Simulation summary

PBEsol on HSE06 geometries predicts that the Na_i-Zn_Si complex in diamond cubic elemental silicon (0 charge state, S = 1/2, symmetry close to Cs) (remark: probably depends on the cell's size) has a sum of Na atomic spin populations of 0.01 electrons, a sum of Si atomic spin populations of 0.92 electrons and a sum of Zn atomic spin populations of 0.07 electrons.